Computed values

dimerized Si(100)-(2×1), θ(H) = 1 ML, one H on every dimer atom, reaction Si-H* + CoCp2 → Si-Co(C5H5)* + CpH (ligand exchange on a hydrogen-ended surface), 1.18 nm² cell by r²SCAN+rVV10 (remark: its electronic state is in doubt) → interatomic distance of the newly created Co-Si bond in the reaction product 2.29 Å